Crystal & Space group & System & Theory & Remark & Result \\
\hline
Cu$_3$Ni & Pm$\bar{3}$m & - & PET-OMat-S (machine-learned potential) & - & mean atomic volume 11.5 Å^3/atom \\
Zr$_3$C$_2$S & P6$_3$/mmc & - & SOGGA & - & DOS within ~0.4 eV of E$_F$ 0.210 states/eV per atom \\
ZnPtSr(11$\bar{2}$0) & P$\bar{6}$m2 & slab thickness = 10.8 Å & DFT-PBEsol & - & DOS within ~0.2 eV of E$_F$ 0.410 states/eV per atom \\
dicobalt silicide (Co$_2$Si) & Pnma & Au-on-Co substitution (site 2 of 2), 1 out of 16 & DFT-HSE06 & - & DOS within ~0.4 eV of E$_F$ 0.260 states/eV per atom; spin polarisation of the electronic states near the Fermi level -5.58 %; total spin moment per cell 14.57 μB; largest single-site spin moment (m$_{max}$) 1.603 μB \\
SnThRb$_2$S$_4$ & P2/m & Sr-on-Rb substitution (site 2 of 2), 1 out of 8 & DFT-PBEsol & - & substitutional energy -0.07 eV \\
K2AgAuS2 & C2/m & - & DFT-r2SCAN & - & formation energy per atom -0.85 eV per atom \\
BiCuBaTe$_3$ & P$\bar{1}$ & neutral antisite Cu on the Bi sublattice, cell size N$_{atoms}$ = 36 & DFT-r2SCAN & - & average outward relaxation of the first-neighbor shell around the defect -0.125 angstrom; greatest distance moved by any host atom 0.649 angstrom \\
GaRh$_2$CaGe(100) & I4mm & slab thickness = 4.2 Å & DFT-r2SCAN & - & mean nearest-neighbor separation 2.523 angstrom; slab thickness d between the centres of the outermost atoms 2.587 angstrom; minimum distance between any two atoms 2.373 angstrom \\
MnV$_{10}$(100) & C2/m & slab thickness = 20.6 Å & DFT-PBEsol & - & DOS within ~0.2 eV of E$_F$ 1.399 states/eV per atom \\
Sr-åkermanite (strontium magnesium disilicate) & P$\bar{4}$2$_1$m & - & DFT-PBEsol & doubtful & harmonic average of the effective mass of holes over crystal directions 3.483 m_0 \\
AgSrBa$_3$ & Pm$\bar{3}$m & - & WC & - & DOS within ~0.4 eV of E$_F$ 0.811 states/eV per atom; Hill-averaged shear modulus G$_H$ 7.50 GPa; VRH-averaged elastic modulus E 20.18 GPa; elastic constant C$_{44}$ 5.81 GPa \\
ZnNiMg$_4$ & Fmmm & - & DFT-PBEsol & - & DOS within ~0.4 eV of E$_F$ 0.412 states/eV per atom \\